Simulation summary

Crystal; Symmetry; Case; Theory; Remark; Result
Al1 Ta1 Ti1 W1(110) surface; P4mm, No. 99; 6.9-Å-thick slab; r²SCAN; -; surface formation energy 2.49 J/m²
Al2 Ru1 Sc3; P4/mmm, No. 123; -; r²SCAN; -; electronic density of states near the Fermi level (within about 0.4 eV) 0.357 states/eV per atom
TaRh3; -; (0001) film, about 11 Å thick, with Ni for the outermost Rh; GGA-PBEsol; -; electronic density of states near the Fermi level (within about 0.2 eV) 0.901 states/eV per atom
ordered W0.5Mo0.5S1.5Te0.5; Cm, No. 8; -; r2SCAN+D3(BJ); -; V/N 19.9 A^3/atom
In2Ga2S3Se; Cm; sheet, 2 layers; r2SCAN+D3(BJ); doubtful; electron affinity χ 4.29 eV
ordered Cs2SnBr0.5Cl1.5I2; C2/m, No. 12; -; PET-OMAD-S+D3(BJ) (machine-learned potential); -; V/N 39.5 A^3/atom
Ba3 Cu1 Pd3; -; film, in (001) orientation,, thickness: approx. 15 Å, indexing: ordered cell; MS0; -; electronic density of states near the Fermi level (within about 0.2 eV) 0.307 states/eV per atom
BeHg3S4; I-42m; (100) surface, 14.0 Å film; N12; doubtful: it includes the strain energy of another functional's geometry; surface formation energy 0.43 J/m²